Simulation summary

With r2SCAN+rVV10, we obtain for GeCl3F3Si (C2/m) (remark: doubtful) a direction-averaged hole mass mh (harmonic mean) of 1.666 m_e.
With r²SCAN, we obtain for X2-Y2SiO5 (C2/c) (-1% biaxial strain in the (001) plane) (remark: doubtful) a direction-averaged hole mass mh (harmonic mean) of 2.119 m_e.